Computed values

compound  case  theory  remark  result
Mo(110), with half a layer of O in threefold hollows (2×1)  F atom (in F5W; bonded to W; one of 3 alike) of the adsorbed product of the step WF6 → WF5* + F*, coverage 0.89 per nm²  RPBE ΔSCF on r2SCAN+rVV10 geometries  its lab check passed, but had no case like this; the product may have lower forms  binding energy of the F 1s photoemission line (zero at the Fermi level, calibrated using one measured line) 684.16 eV
clean m-ZrO2(-111)  F atom (in C4F4; bonded to C; F-C 1.35 Å; one of 2 alike) of reacted hexafluorobutadiene (split into C4F4 (on O and Zr) and 2 × F (on Zr)), coverage 0.75 per nm²  HSE06 ΔSCF on r2SCAN+rVV10 geometries  its lab check passed, but had no case like this; other products may be lower  F 1s core ionization energy (relative to the vacuum level of the surface with no adsorbate, calibrated using one experimental peak) 692.12 eV